Computed values

| Compound | Space group | Method | Result | expt. |
|---|---|---|---|---|
| monoclinic Fe9Ni3O16 | P2 | r²SCAN+U | ρ_calc 5.26 g/cm3; energy relative to competing phases 16 meV/atom | - |
| monoclinic AuLi3K2O4 | C2/m | DFT (r2SCAN) | volume 12.8 Å³/atom | - |
| cubic NiCs2I6 | Fm-3m | DFT (r2SCAN) | formation energy per atom -0.87 eV/atom | - |
| rhombohedral Be4CaSiAs2 | R-3m | r²SCAN+rVV10 | magnetic moment 0.00 Bohr magnetons per atom | - |
| orthorhombic ScPbO2F | Imma | DFT (r2SCAN) | ρ_calc 7.23 g/cm3; energy relative to competing phases 56 meV/atom; E_coh 5.58 eV/atom | - |
| BaGa2Se4 | Cccm | r²SCAN+rVV10 | ρ_calc 4.91 g/cm3; energy relative to competing phases -29 meV/atom; E_coh 4.00 eV/atom | density 4.78 g/cm³ (SrAl2Se4 type, directly measured density) |
| tetragonal ZnMn2Ba2As2O2 | I4/mmm | DFT (r2SCAN) | magnetic moment 0.00 Bohr magnetons per atom | - |
| monoclinic CdTl4F6 | C2/m | HSEsol | calculated band gap E_g 3.33 eV | - |